DFT results

At the r2SCAN level, tetragonal Au4 Ca2 Mg1 Zn3 [No. 115] shows a ħω_p of 5.37 eV, an RMS Fermi velocity of 7.82 ×10⁵ m/s, a ρ0 × λ of 13.9 ×10⁻¹⁶ Ω m², a minimum plasma frequency of 4.76 eV, a largest intraband plasma frequency of 5.65 eV and an electrical resistivity times electron mean free path (ρ·λ) for transport along the best axis of 12.4 ×10⁻¹⁶ Ω m².
At the r2SCAN level, Cr3NiB2 [Fmm2] shows a Cr 3d orbital occupancy per atom of 5.1, a centre of gravity of the occupied Cr 3d states with respect to the Fermi energy of -2.52 eV, a Ni 3d orbital occupancy per atom of 8.7, a centre of gravity of the occupied Ni 3d states with respect to the Fermi energy of -2.85 eV, a B 2p orbital occupancy per atom of 2.6 and a centre of gravity of the occupied B 2p states with respect to the Fermi energy of -4.71 eV.
According to r2SCAN, tetragonal Au4 Ca1 Mg3 [No. 123] has a DOS at the Fermi level (SOC included) of 0.30 per eV per atom.
According to r2SCAN+rVV10, K4TlAt5 [I4/mmm] has an At 6p orbital occupancy per atom of 5.6 and a barycentre of the filled part of the At 6p band referenced to the valence band edge Ev of -1.33 eV.